amorphous Al2O3 with 7.2 OH/nm², reaction [C6H6N]* + Mo(NtBu)2(NMe2)2 → NMe2* + [C6H6N]Mo(NtBu)2(NMe2) (Mo(NtBu)2(NMe2)2 = bis(tert-butylimido)bis(dimethylamido)molybdenum) at a full inhibitor layer of aniline (bound by aniline + OH* → C6H6N* + H2O; 4.5 per nm²), 1.11 nm² cell / rev-vdW-DF2//r²SCAN+rVV10 (remark: not checked against measurements; a surface atom is drawn up, over an unknown barrier; one patch of a glass that a learned potential made; the slab has a lower form) / reaction energy (from the separated reactants to the separated products): 3.24 eV
breakdown of HCOOH* into HCO* and OH* on an Ir(111) surface carrying a preadsorbed F layer of 11.6 atoms per nm², 1.03 nm² cell / optB88-vdW//rev-vdW-DF2 (remark: not checked against measurements) / reaction energy (each species adsorbed separately): 0.35 eV
otherwise adsorbate-free Si(001) 2×1 surface with one P atom in the subsurface directly under the adsorption site, reaction SiH2Cl* → SiH2* + Cl* (decomposition of an adsorbed fragment; the group's Cl moves to a surface Si atom that is three or more bonds from its site, and its Si atom bonds to a surface Si atom that is two bonds from its site) at the two atoms of one dimer (Si-SiH2Cl and Si-Cl), 2.36 nm² cell / HSE06-D3(BJ)//r²SCAN+rVV10 (remark: not checked against measurements; its electronic state is in doubt) / reaction energy (to the product, at the best site found): -0.98 eV
CH3C(CH3)CH3(a) → CH3C(CH2)CH3(a) + H(a) on the Al-terminated (100) face of RuAl / rev-vdW-DF2 (remark: not checked against measurements) / reaction energy (each species adsorbed separately): 0.42 eV
the reaction SiFI2* → SiFI* + I* on Ni-terminated δ-Ni2Si(100) (axes b < a < c) / rev-vdW-DF2 (remark: not checked against measurements; an adsorbate has partly split) / reaction energy (each species adsorbed separately): -0.64 eV
reaction of adsorbed SiBr with adsorbed H to form adsorbed HBr and adsorbed Si on molybdenum (110) / r²SCAN+rVV10//rev-vdW-DF2 (remark: not checked against measurements) / reaction energy (each species adsorbed separately): 1.69 eV
clean NiAl(110) surface, reaction HfCl4 → HfCl3* + Cl*, 0.92 nm² cell / rev-vdW-DF2//r²SCAN+rVV10 (remark: not checked against measurements) / reaction energy (from the separated reactants to the adsorbed products): -1.00 eV
amorphous HfO2 with 6.7 OH/nm², reaction O-H* + Hf(NMe2)4 → O-Hf(NMe2)3* + HNMe2 (Hf(NMe2)4 = tetrakis(dimethylamido)hafnium) at a full inhibitor layer of (diethylamino)trimethylsilane (bound by SiMe3(NEt2) + H* → SiC3H9* + C4H11N; 2.5 per nm²), less one molecule per cell,, 1.19 nm² cell / r²SCAN+rVV10 (remark: not checked against measurements; includes a rearrangement of the surface; one patch of a glass that a learned potential made) / reaction energy (from the separated reactants to the separated products): -1.46 eV
amorphous SiO2 with 4.1 OH/nm², reaction O-H* + SiH(NMe2)3 → O-SiH(NMe2)2* + HNMe2 (SiH(NMe2)3 = tris(dimethylamino)silane) at a full inhibitor layer of (dimethylamino)trimethylsilane (bound by SiMe3(NMe2) + H* → SiC3H9* + C2H7N; 2.8 per nm²), less one molecule per cell,, 1.45 nm² cell / r²SCAN+rVV10 (remark: not checked against measurements; one patch of a glass that a learned potential made; the by-product is still bonded; the slab has a lower form) / reaction energy (from the separated reactants to an intermediate that still holds the by-product): -0.05 eV
hydrogen abstraction from HCOOH* by acac*, yielding HCOO* and Hacac*, on Cu(111), Hacac: acetylacetone (enol), acac: acetylacetonate / r²SCAN+rVV10//rev-vdW-DF2 (remark: not checked against measurements) / reaction energy (each species adsorbed separately): -0.33 eV
reaction H2* + I* → HI* + H* on Mo/N-terminated β-Mo2N(001) / RPBE//rev-vdW-DF2 (remark: not checked against measurements) / reaction energy (each species adsorbed separately): 1.91 eV
the reaction Rh(acac)(CO)2* + H* → Rh(CO)2* + Hacac* on Si-terminated MnP-type RhSi(011) (axes b < a < c), Hacac: acetylacetone (enol), acac: acetylacetonate / r²SCAN+rVV10//rev-vdW-DF2 (remark: this method puts whole depositions too far uphill) / reaction energy (each species adsorbed separately): -0.35 eV